Simulation summary

r2SCAN ΔSCF on r2SCAN+rVV10 geometries gives a surface N atom (bonded to H and 3 Ti, and to Hf of the adsorbate; donating an H bond to Cl; 0.1 Å above the adsorbate-free surface's top heavy atom; one of 2 alike) beside intact adsorbed HfCl4 on NH-terminated TiN(111) (1 ML of NH on the sites of the next N layer) (coverage 1.08 per nm²) (remark: its lab check passed, but had no case like this; an idealized termination) a core-level N 1s binding energy (from the Fermi level, calibrated to one measured line) of 396.93 eV, a core-level N 1s binding-energy shift (relative to the substrate's own line) of -0.29 eV, an initial-state part of the N 1s shift (relative to the substrate's own line) of -0.83 eV and a final-state (screening) part of the N 1s shift (relative to the substrate's own line) of 0.54 eV.

PBEsol ΔSCF on r2SCAN+rVV10 geometries gives an N atom (in C11H24N3Zr; bonded to 2 C and Zr, and to Hf of the surface) of reacted ZrCp(NMe2)3 (turned into C11H24N3Zr (with H from the slab, on Hf and O)) on hydroxylated m-HfO2(001) at a bridging OH coverage of 7.6 nm⁻² (coverage 0.95 per nm²) (remark: its lab check passed, but had no case like this; other products may be lower) a core-level N 1s binding energy (from the vacuum level of the adsorbate-free surface, calibrated to one measured line) of 403.09 eV.

HSE06 ΔSCF on r2SCAN+rVV10 geometries predicts that a surface N atom (bonded to 3 Al, and to Si of the adsorbate; 0.2 Å above the adsorbate-free surface's top heavy atom; one of 2 alike) beside reacted Si2Cl6 (split into Cl4Si2 (on Al and N) and 2 × Cl (on Al)) on bare AlN(10-10) surface (coverage 1.08 per nm²) (remark: its lab check passed, but had no case like this; other products may be lower) has a core-level N 1s binding energy (from the vacuum level of the adsorbate-free surface, calibrated to one measured line) of 402.75 eV and a core-level N 1s binding-energy shift (relative to the substrate's own line) of 1.63 eV.

PBEsol ΔSCF on r2SCAN+rVV10 geometries gives an N atom (bonded to 2 C and Sn, and to Si of the surface; one of 2 alike) of intact adsorbed Sn(NMe2)4 on dried amorphous SiO2, with strained, exposed Si and 1.4 free OH per nm² (coverage 0.69 per nm²) (remark: its lab check passed, but had no case like this; one small patch, and a learned potential made the glass; the surface is metastable, as it has a lower form) a core-level N 1s binding energy (from the vacuum level of the adsorbate-free surface, calibrated to one measured line) of 405.17 eV.

PBEsol ΔSCF on r2SCAN+rVV10 geometries gives a surface N atom (bonded to 2 Si, and to Hf of the adsorbate; level with the adsorbate-free surface's top heavy atom) beside reacted Hf(NMe2)4 (split into C6H17HfN3 (on N and Si), H (on N) and C2H6N (on Si)) on bare (10-10) β-Si3N4 (coverage 0.76 per nm²) (remark: its lab check passed, but had no case like this; other products may be lower) a core-level N 1s binding energy (from the vacuum level of the adsorbate-free surface, calibrated to one measured line) of 402.80 eV and a core-level N 1s binding-energy shift (relative to the substrate's own line) of -0.86 eV.

PBEsol ΔSCF on r2SCAN+rVV10 geometries gives an N atom (in C12H29N3Ta; bonded to C and Ta, and to Zr of the surface) of reacted Ta(NtBu)(NEt2)3 (split into C12H29N3Ta (on O and Zr) and C4H10N (on Zr)) on clean monoclinic ZrO2(-111) surface (coverage 0.56 per nm²) (remark: its lab check passed, but had no case like this; other products may be lower) a core-level N 1s binding energy (from the vacuum level of the adsorbate-free surface, calibrated to one measured line) of 402.37 eV.

RPBE ΔSCF on r2SCAN+rVV10 geometries predicts that an N atom (bonded to C and Mo, and to 2 Ru of the surface) of intact adsorbed Mo(NtBu)2(NMe2)2 on Ru(0001) slab with an ordered (2×2) overlayer of O adatoms in threefold hcp positions (¼ monolayer) (coverage 0.57 per nm²) (remark: its lab check passed, but had no case like this) has a core-level N 1s binding energy (from the Fermi level, calibrated to one measured line) of 397.51 eV.